DFT results

Formula; Space group; Case; Theory; Remark; Result
BaAg₂Se₂; P3̄m1; -; vdW-DF2; -; minimum optical phonon frequency ω_min at the Γ point (imaginary modes negative) 33.85 cm-1
MgAgCl₃; P3̄1m; +2.4% equibiaxial strain in (112̄0), other strain components zero; r²SCAN; -; "⟨dNN⟩ 2.513 Å; d_min(Cl–first shell) 2.508 Å; longest Cl bond length in the first coordination shell 2.550 Å"
LiNbOsPb; F4̄3m; -; N12; -; volume 16.2 Å^3/atom
MgVO3; Cmcm; -0.8% biaxial strain in the (100) plane; GGA-PBEsol; -; "max. atomic spin moment ms 0.750 Bohr magnetons; energy relative to the unstrained structure 1.470 meV atom⁻¹; direction-averaged in-plane stress σip (positive for tension) -2.150 GPa"
KLuTe₂; R3̄m; -; r²SCAN; -; "a-axis length 4.415 Å; cell length c 24.49 Å; crystal density 5.655 g/cm^3; ⟨dNN⟩ 3.165 Å; mean Lu–neighbor distance (6 nearest neighbors) 3.052 Å"
ScAgSSe; Cm; -1% isotropic strain within the (010) plane; r²SCAN; -; "energy relative to the unstrained structure 1.680 meV atom⁻¹; direction-averaged in-plane stress σip (positive for tension) -1.223 GPa"
KSnSe2S; P-1; -; PET-OMat-S (machine-learned potential); doubtful: it relaxed to a cell whose proportions differ from the given one's by over 8%; ΔHf -0.65 eV per atom
YCuRh2C; P4/mmm; -; PET-OMat-S (machine-learned potential); -; B0 166 GPa
ZnHfPtPd; F4̄3m; lattice fixed to that of MgHfPtPd; GGA-PBEsol; -; "electronic density of states near the Fermi level (within about 0.2 eV) 0.518 states/eV per atom; average Fermi velocity 5.807 10⁵ m/s; free-carrier plasma energy averaged over all directions 5.426 eV; (ρλ)_avg over directions 10.34 10⁻¹⁶ Ω m²"
Zr3As; Pm-3n; -; HSE; -; "νH 0.357; polycrystalline longitudinal elastic wave velocity vl 4.651 km/s; transverse elastic wave velocity in the polycrystal 2.194 km/s; Debye temperature from elastic constants 270.2 K"
LaNiSi₂; R3̄m; -; r²SCAN; -; resistivity ρ at 300 K 19.4 μΩ cm
TaMoCN; P3̄m1; -; HSE; -; B0 350 GPa
cubic HgF₂; -; -; GGA-PBEsol; -; "Hill-averaged shear modulus GH 13.76 GPa; isotropic Young's modulus in the Voigt–Reuss–Hill (VRH) scheme 39.50 GPa; elastic stiffness c11 151.5 GPa; elastic stiffness c12 76.47 GPa; elastic stiffness c44 5.94 GPa; maximum phonon frequency at Γ (simulation cell) 362.4 cm-1"
ordered Cs₀.₅Rb₁.₅NaP; P3m1; -; GGA-PBEsol; -; electron band mass 0.13 m_0
MgYAu2Cd2; P-3m1; -; r²SCAN; -; electronic density of states near the Fermi level (within about 0.2 eV) 0.442 states/eV per atom
Zr₃Au₂In; P4/mmm; -; GGA-PBEsol; -; ΔHf -0.50 eV per atom
Ga₂AlBP₄; R3m; -; r²SCAN; without LO-TO splitting; ω_max(Γ) 725 cm-1
BaAuGa3; I4mm; -; PET-OMat-S (machine-learned potential); -; volume 23.5 Å^3/atom
Rb₃TlSi₂Se₆; P1; -; r²SCAN; doubtful; hole effective mass (harmonic mean over directions) 1.650 m_0
CaNi₂AgZn₂; P3̄m1; -; r²SCAN; -; electronic density of states near the Fermi level (within about 0.2 eV) 0.481 states/eV per atom
ZrRu2Si; Fm-3m; -1% uniaxial strain along [001]; GGA-PBEsol; -; computed Eg 0.17 eV
Au₂GaSb; R3̄m; -; GGA-PBEsol; -; "electronic density of states near the Fermi level (within about 0.2 eV) 0.422 states/eV per atom; average Fermi velocity 11.10 10⁵ m/s; Hill-averaged shear modulus GH 18.16 GPa; isotropic Young's modulus in the Voigt–Reuss–Hill (VRH) scheme 51.30 GPa; elastic stiffness c11 144.3 GPa; elastic stiffness c12 82.91 GPa"
ScTiIrGa; P4mm; -; GGA-PBEsol; -; "elastic stiffness c13 115.0 GPa; elastic stiffness c33 164.4 GPa; elastic stiffness c44 68.84 GPa; free-carrier plasma energy averaged over all directions 3.504 eV; basal-plane Drude plasma energy ħω_p 2.619 eV; intraband plasma energy for polarisation parallel to the c axis 4.807 eV"
TiMo₂RuN₂; Imm2; -; r2SCAN+SOC; -; ΔHf -0.53 eV per atom